{"formula": "monoclinic La₃Au₄Sn₂", "sg": "C2/m", "xc": "r2SCAN", "electric field gradient Vzz at Sn [×10²¹ V/m²]": 7.59, "EFG asymmetry (Sn)": 0.43}
{"formula": "tetragonal MgZr₂Mn", "sg": "P4/mmm", "xc": "r2SCAN", "n(Zr 4d) per atom summed over filled states": 3.4, "zirconium 4d band centre (filled states only, Fermi level at zero) [eV]": -1.58, "n(Mn 3d) per atom summed over filled states": 5.5, "manganese 3d band centre (filled states only, Fermi level at zero) [eV]": -2.85}
{"formula": "trigonal PtAgAu", "sg": "P3m1", "xc": "r2SCAN", "width of the hyperbolic frequency range [eV]": 0.00, "interband ε2 averaged over 800–2500 nm": 33}
{"formula": "tetragonal Mg₂Ir₅GeB₂", "sg": "P4/mbm", "xc": "r2SCAN", "V/N [Å³/atom]": 12.9}